compound, space group, system, theory, result
C8H14INO2Si, "P21, #4", -, r²SCAN+rVV10, G-modulus 5.3 GPa; Young's modulus (Y) 13.7 GPa; Poisson coefficient 0.28; mass density 1.88 g/cm^3; modulus of hydrostatic compression 10.2 GPa; A^U 0.72
La6SbAs5, "C2/m, #12", -, HSE06 hybrid DFT, calculated band gap E_g 0.00 eV
LaSc2Te4, Cmcm, -, r²SCAN+rVV10, imaginary part of the interband dielectric function at 0.5 eV 16; imaginary part of the interband dielectric function at 0.75 eV 8.8; imaginary part of the interband dielectric function at 1 eV 6.0; imaginary part of the interband dielectric function at 1.25 eV 2.3; imaginary part of the interband dielectric function at 1.5 eV 1.1; imaginary part of the interband dielectric function at 2 eV 2.7
Ir5La8Sr, "C2/m, #12", -, r2SCAN meta-GGA, second-order elastic constant C46 3.6 GPa
Rb2S, Pnma, -, r²SCAN+rVV10, effective electron mass in the c direction 0.32 m_0; electron effective mass along a 0.32 m_0; electron mass parallel to the b-axis 0.33 m_0
TlAc2CaN, "P4/mmm, #123", -, r²SCAN+rVV10, "Drude plasma frequency 1.47 eV; v_F,rms 3.75 ×10⁵ m/s; ρλ 91.6 ×10⁻¹⁶ Ω m²; minimum plasma energy ħω_p 1.41 eV; maximum Drude plasma frequency 1.50 eV; ρ_0λ along the best axis 87.5 ×10⁻¹⁶ Ω m²"
C10H22O2, "P21/c, #14", -, r²SCAN+rVV10, second-order elastic constant C11 20.2 GPa; second-order elastic constant C12 8.4 GPa; second-order elastic constant C13 14.2 GPa; second-order elastic constant C22 33.6 GPa; second-order elastic constant C23 8.9 GPa; second-order elastic constant C33 22.9 GPa
Rb3Gd(PO4)2, P-3m1, -, r2SCAN meta-GGA, P–O nearest-neighbor distance 1.51 Å; Gd–O nearest-neighbor distance 2.28 Å; Rb–O nearest-neighbor distance 2.71 Å
AlGa2Co3, "P4/mmm, #123", -, r2SCAN meta-GGA, G-modulus 102 GPa; Young's modulus (Y) 259 GPa; Poisson coefficient 0.27; mass density 8.24 g/cm^3; modulus of hydrostatic compression 185 GPa; A^U 0.79
C8H9NO6, "Pc, #7", -, r²SCAN+rVV10, energy offset between the first and second valence bands 0.09 eV
InMnRh2, "P4/mmm, #123", -, r2SCAN meta-GGA, calculated band gap E_g 0.00 eV
RuY2NaO6, "P21/c, #14", -, r2SCAN meta-GGA, principal EFG component V_zz at the Na site -0.68 ×10²¹ V/m²; asymmetry parameter of the electric field gradient at Na 0.70; absolute value of the nuclear quadrupole coupling constant of sodium 1.72 MHz; frequency of the uppermost Na NQR line 0.927 MHz; principal EFG component V_zz at the Y site -9.91 ×10²¹ V/m²; asymmetry parameter of the electric field gradient at Y 0.92
RhSr2F8, "C2/m, #12", -, r2SCAN meta-GGA, largest spin magnetic moment in an atom-centered sphere 0.56 μB
PuThCa2N4, "P2/m, #10", -, r2SCAN meta-GGA, Pu–N nearest-neighbor distance 2.39 Å; Th–N nearest-neighbor distance 2.45 Å; Ca–N nearest-neighbor distance 2.58 Å
Ir19Y5Si12, "P-62m, #189", 193Ir Mössbauer resonance, r2SCAN meta-GGA, average isomer shift relative to Ir metal -0.22 mm/s
Ag3P2S8, P-3m1, -, r²SCAN+rVV10, "Drude plasma frequency 0.55 eV; v_F,rms 1.24 ×10⁵ m/s; ρλ 213 ×10⁻¹⁶ Ω m²; minimum plasma energy ħω_p 0.52 eV; maximum Drude plasma frequency 0.60 eV; ρ_0λ along the best axis 166 ×10⁻¹⁶ Ω m²"